DFT results

[11̄00] symmetric tilt grain boundary with (112̄4) boundary plane in hcp Zr by r2SCAN (remark: not checked against measurements; r2SCAN puts another bulk phase lower; a lower structure may exist; the work of separation may be too high; may not be converged; may depend on the cell's size; the boundary is a wide layer) -> work of separation (W_sep) 3.36 J m-2
iridium (Ir) [No. 225], substitutional Ag on the Ir site at the (111) intrinsic stacking fault by RPBE on r2SCAN geometries (remark: not checked against measurements) -> E_seg at the site nearest the fault plane, negative for binding -0.231 eV
lone Ru adatom on the Pt-alloyed Mo(110) surface, with Pt in 25% of top-layer sites by r2SCAN+rVV10 (remark: the added element's arrangement is assumed) -> nearest-neighbor Mo distance at the lowest-energy site 2.34 Å, had at the global-minimum site (zero at the clean surface's outermost atom) 1.75 Å, net Bader charge at the lowest-energy adsorption site -0.43 e, magnitude of the Hirshfeld atomic spin population N↑ − N↓ of the adatom at the minimum-energy site 0.00 μB
pyridine adsorbed on Si(100)-(2×1), with one F on each dimer atom, not dissociated, surface concentration 0.85E14 cm-2 by r2SCAN+rVV10 (remark: not checked against measurements; at best metastable, as a reacted form is lower in r2SCAN+rVV10) -> binding energy to the surface (negative if bound) -0.66 eV
Si wet-etch reaction in which two HF molecules cleave the Si-Si bond of the model cluster Si(OH)₃-SiH₃ in water, 3 extra explicit H2O, [preassociated etchant] = 1 M, associative mechanism by ωB97M-V/SMD//B3LYP-D4 (remark: this method missed its lab check) -> electronic energy of the reactant complex relative to the isolated reactants -40.8 kJ/mol, Eel(TS1, Si-F formation) − Eel(separated reactants) -11.4 kJ/mol, electronic energy of INT (adduct) relative to infinitely separated reactants -36.8 kJ/mol, electronic energy of the second transition state relative to the separated reactants (Si-Si breaks and H transfer) 26.7 kJ/mol, electronic energy of the exit-channel complex relative to the separated-reactant asymptote -165.3 kJ/mol
α-aluminum(III) oxide, P replacing O (P_O), spin state with total moment 0 μB for defect charge +7 and 1 μB for defect charge +6 by HSE06 (remark: it has rearranged away from the named sites; one charge is never the lowest (negative U); the same atoms are lower as another defect; an unsure charge correction; such values missed their lab check) -> PL FWHM (0 K, electron capture, initial charge +7) 0.71 eV, photoluminescence linewidth at 0 K for recombination of a valence-band hole with the defect in charge state +6 0.79 eV
bare Ru(0001), isopropoxodimethylaluminium adsorbed on a full inhibitor layer of aniline (bound by aniline → C6H6N* + ½ H2; 1.9 per nm²), 1.57 nm² cell by transition-state theory on rev-vdW-DF2//r2SCAN+rVV10 (remark: not checked against measurements; with estimated vibrations) -> Arrhenius activation energy for molecular desorption (250 °C) 1.65 eV, log10 of the first-order rate constant for molecular desorption in s⁻¹ at 150 °C 0.0, log10 of the first-order rate constant for molecular desorption in s⁻¹ at 250 °C 3.8, log10 of the first-order rate constant for molecular desorption in s⁻¹ at 350 °C 6.3
InP [F-43m], Sb on P's site at the intrinsic stacking fault on (111), charge 0, relative to its site in the bulk by PBEsol on rescaled r2SCAN geometries (VASP) (remark: not checked against measurements) -> relative energy of the site in a hexagonally stacked layer 0.4 Å from the fault centre towards the anion-terminated face -0.005 eV, E_seg (hexagonal stacking, 3.0 Å from the fault midplane toward the cation face) -0.004 eV
product complex of the gas-phase protolysis ScCp3 + HCl → ScCp2Cl + CpH, multiplicity: singlet by ωB97X-D3(BJ) -> S − S(separated reactants) at 298 K and 1 bar -119.3 J/(mol K), Hirshfeld charge of the first reactant fragment 0.26 e
dissociative (e,2e) reaction of gas-phase IrOBr₃ leading to neutral IrOBr₂ and the Br⁺ ion by ωB97M-V//ωB97X-D3(BJ) (remark: not checked against measurements) -> thermochemical threshold at 0 K 13.29 eV
hafnium(IV) silicate (HfSiO₄) [No. 141], Al replacing Si (Al_Si), spin state with total moment 1 μB for defect charge 0 and 0 μB for defect charge -1 by HISS (remark: the same atoms are lower as another defect; such values missed their lab check) -> relaxation energy in charge state 0, from the equilibrium geometry of charge state -1 1.32 eV, Huang–Rhys S of the final charge state 0 after a vertical transition at the geometry of charge state -1 37, 1D effective phonon energy ħΩ, charge 0, 0/-1 CCD 30 meV, relaxation energy in charge state -1, from the equilibrium geometry of charge state 0 1.57 eV, Huang–Rhys S of the final charge state -1 after a vertical transition at the geometry of charge state 0 40, 1D effective phonon energy ħΩ, charge -1, 0/-1 CCD 34 meV
gas-phase dissociative ionization e⁻ + Nb(NEt2)3 → Nb(NEt2)2⁺ (rearranged) + NEt2 + 2 e⁻ by B2GP-PLYP-D3(BJ)//ωB97X-D3(BJ) (remark: not checked against measurements) -> thermochemical threshold at 0 K 8.72 eV